First-principles data

compound; space group; system; functional; remark; result; measured
trigonal SiGe; P-3m1; -; PET-OMAD-S (machine-learned potential); -; C44 39.36 GPa; -
face-centered cubic Rh; -; -; DFT (PBEsol); -; "C44 217.3 GPa; Voigt-Reuss-Hill Poisson ratio ν_VRH 0.251; polycrystalline P-wave velocity 6.603 km s⁻¹; vt (polycrystal) 3.806 km s⁻¹; Debye temperature (elastic) 526.0 K"; C44 = 184 GPa (fcc, 300 K), Poisson's ratio = 0.26 (fcc, 298 K, annealed), longitudinal speed of sound = 6190 m/s, transverse speed of sound = 3465 m/s (polycrystal, 293 K), Debye temperature = 478 K (from elastic constants)
trigonal SnMgN2; P3m1; -; PET-OMAD-S (machine-learned potential); -; C44 49.82 GPa; -
tetragonal WS3; P4/nmm; -; PET-MAD-S 1.6 (machine-learned potential); -; C44 9.33 GPa; -
tetragonal Cu5Mg2; I4/mmm; -; PET-MAD-S 1.6 (machine-learned potential); -; C44 72.23 GPa; -
tetragonal Nb4HfN5; I4/mmm; -; MACE-MPA-0 (machine-learned potential); -; C44 60.46 GPa; -
YHg; Pm-3m; on the lattice of YZn; DFT (PBEsol); -; "C44 55.99 GPa; isotropically averaged Drude plasma energy 4.884 eV; ρ0λ averaged over transport directions 9.784 10⁻¹⁶ Ω m²; Voigt-Reuss-Hill Poisson ratio ν_VRH 0.378; polycrystalline P-wave velocity 3.890 km s⁻¹; vt (polycrystal) 1.724 km s⁻¹"; -
hexagonal WN; P-6m2; -; CHGNet 0.3.0 (machine-learned potential); -; "C44 69.87 GPa; Voigt-Reuss-Hill Poisson ratio ν_VRH 0.401; polycrystalline P-wave velocity 5.254 km s⁻¹; vt (polycrystal) 2.138 km s⁻¹; Debye temperature (elastic) 330.2 K"; -
hexagonal GaInY2O6; P-6m2; -; MACE-MPA-0 (machine-learned potential); -; "C44 85.33 GPa; Voigt-Reuss-Hill Poisson ratio ν_VRH 0.322; polycrystalline P-wave velocity 6.574 km s⁻¹; vt (polycrystal) 3.372 km s⁻¹; Debye temperature (elastic) 469.6 K"; -
trigonal SrBa2O3; P-3m1; -; SevenNet-l3i5 (machine-learned potential); -; C44 40.61 GPa; -
Ti4WCN4; P3m1; -; PET-OMat-S (machine-learned potential); -; "C44 92.01 GPa; Voigt-Reuss-Hill Poisson ratio ν_VRH 0.262; polycrystalline P-wave velocity 7.994 km s⁻¹; vt (polycrystal) 4.539 km s⁻¹; Debye temperature (elastic) 695.3 K"; -
cubic GaRu; Pm-3m; at the lattice parameters of RuSi; r2SCAN meta-GGA; -; "C44 178.4 GPa; Voigt-Reuss-Hill Poisson ratio ν_VRH 0.314; polycrystalline P-wave velocity 6.827 km s⁻¹; vt (polycrystal) 3.555 km s⁻¹; Debye temperature (elastic) 511.5 K"; -
trigonal AlFeNAs; P3m1; -; PET-OMat-S (machine-learned potential); not the ground state; "C44 30.39 GPa; Voigt-Reuss-Hill Poisson ratio ν_VRH 0.377; polycrystalline P-wave velocity 4.804 km s⁻¹; vt (polycrystal) 2.133 km s⁻¹; Debye temperature (elastic) 285.7 K"; -
rhombohedral Ni3Ag2P; R-3m; -; PET-OMat-S (machine-learned potential); -; C44 54.94 GPa; -
wurtzite CdSe; P63mc; -; SevenNet-l3i5+D3(BJ) (machine-learned potential); -; "C44 10.20 GPa; Voigt-Reuss-Hill Poisson ratio ν_VRH 0.389; polycrystalline P-wave velocity 3.432 km s⁻¹; vt (polycrystal) 1.461 km s⁻¹; Debye temperature (elastic) 160.4 K"; C44 = 13.2 GPa, Poisson's ratio = 0.37, longitudinal speed of sound = 3.57 km/s (single crystal, low temperature, resonant Brillouin scattering), transverse speed of sound = 1540 m/s (hexagonal, class 6mm, piezoelectrically stiffened shear mode v4D), Debye temperature = 181 K
trigonal ScBiAu2O4; P-3m1; -; MACE-MPA-0 (machine-learned potential); -; "C44 18.20 GPa; Voigt-Reuss-Hill Poisson ratio ν_VRH 0.375; polycrystalline P-wave velocity 3.841 km s⁻¹; vt (polycrystal) 1.717 km s⁻¹; Debye temperature (elastic) 228.0 K"; -
tetragonal GaSc2N3; P4/mmm; -; PET-MAD-S 1.6 (machine-learned potential); -; "C44 163.7 GPa; Voigt-Reuss-Hill Poisson ratio ν_VRH 0.202; polycrystalline P-wave velocity 8.860 km s⁻¹; vt (polycrystal) 5.417 km s⁻¹; Debye temperature (elastic) 806.4 K"; -
Ni3SO6; R3; -; PET-OMat-S (machine-learned potential); -; "C44 66.54 GPa; Voigt-Reuss-Hill Poisson ratio ν_VRH 0.280; polycrystalline P-wave velocity 7.024 km s⁻¹; vt (polycrystal) 3.882 km s⁻¹; Debye temperature (elastic) 610.6 K"; -
tetragonal Al2Pt4NbTi; P4/mmm; -; PET-OMat-S (machine-learned potential); -; C44 58.72 GPa; -
RuPtNi2; R-3m; -; PET-OMat-S (machine-learned potential); -; "C44 87.40 GPa; Voigt-Reuss-Hill Poisson ratio ν_VRH 0.300; polycrystalline P-wave velocity 5.260 km s⁻¹; vt (polycrystal) 2.810 km s⁻¹; Debye temperature (elastic) 398.3 K"; -
rhombohedral PbMgO3; R3c; -; MACE-MPA-0 (machine-learned potential); -; "C44 64.41 GPa; Voigt-Reuss-Hill Poisson ratio ν_VRH 0.276; polycrystalline P-wave velocity 5.293 km s⁻¹; vt (polycrystal) 2.943 km s⁻¹; Debye temperature (elastic) 420.5 K"; -
TiWC; P3m1; -; SevenNet-l3i5 (machine-learned potential); -; "C44 83.48 GPa; Voigt-Reuss-Hill Poisson ratio ν_VRH 0.336; polycrystalline P-wave velocity 5.619 km s⁻¹; vt (polycrystal) 2.795 km s⁻¹; Debye temperature (elastic) 401.0 K"; -
Al2PAs; P3m1; -; GFN1-xTB (tight binding); -; "C44 28.13 GPa; Voigt-Reuss-Hill Poisson ratio ν_VRH 0.294; estimated Vickers hardness (empirical correlation) 4.956 GPa; polycrystalline P-wave velocity 6.036 km s⁻¹; vt (polycrystal) 3.259 km s⁻¹; Debye temperature (elastic) 389.6 K"; -
hexagonal MoWO6; P6/mmm; -; PET-OMAD-S (machine-learned potential); -; "C44 54.75 GPa; Voigt-Reuss-Hill Poisson ratio ν_VRH 0.242; polycrystalline P-wave velocity 7.751 km s⁻¹; vt (polycrystal) 4.522 km s⁻¹; Debye temperature (elastic) 605.6 K"; -